According to r2SCAN+U, CrO4Y2 in Immm has a density of 4.85 g/cm³ and an energy above competing phases of 139 meV/atom. According to r2SCAN, KrTe4W2 in P-3m1 has an energy of formation of -0.1 eV per atom. At the r2SCAN+U level, NiMoCl6 in C2 shows a density of 3.03 g/cm³ and an energy above competing phases of 3 meV/atom. At the PET-MAD, harmonic (on a structure that the potential relaxed and DFT didn't) level, Y2In3N5 in Cmc21 shows a lowest optical phonon at Γ (negative if imaginary) by a learned potential of 90 cm⁻¹, a highest phonon at Γ without the LO shift by a learned potential of 590 cm⁻¹, a lowest phonon among the waves that double the cell (negative if imaginary) by a learned potential of 44 cm⁻¹, a most imaginary phonon (negative, or 0 if there is none) by a learned potential of 0 cm⁻¹, a top of the phonon spectrum by a learned potential of 620 cm⁻¹ and a mean phonon frequency by a learned potential of 318 cm⁻¹. At the r2SCAN level, Al3N4Sc in Pm shows a volume of 11 Å³ per atom. According to r2SCAN, monoclinic InNbO4 has a density of 6.22 g/cm³, an energy above competing phases of -54 meV/atom and a cohesive energy of 5.88 eV/atom. According to r2SCAN+D4, LiScSe2 in P4_2/mmc has an energy of formation of -1.8 eV per atom. At the PBE level, B10P2V7 in P-6m2 shows a volume of 9 Å³ per atom.